Computed values

amorphous SiO2 with 4.1 OH per nm², tris(tert-butoxy)(hydroxy)silane adsorbed, 1.45 nm² cell, gas at 10 Pa by transition-state theory on ωB97M-V//r²SCAN+rVV10 (remark: not checked against measurements; one patch of a glass that a learned potential made; the slab has a lower form) → log10(equilibrium coverage) of the molecularly adsorbed species at 250 °C, as a fraction of sites and with reactions neglected -1.4
Sc:Hf0.5Zr0.5O2 in the antipolar Pbca phase, 6.25 cation% Sc, with compensating V_O on 1.56% of O sites, in-plane cell vectors of the polar phase's (001) plane scaled by +3% biaxial strain, own orientation of lowest energy, one special quasi-random Hf15Zr15Sc2O63 cell by r²SCAN+rVV10 → cell volume divided by the number of cation sites 34.30 Å³, σ_∥ (mean in-plane stress, tensile positive) 10.5 GPa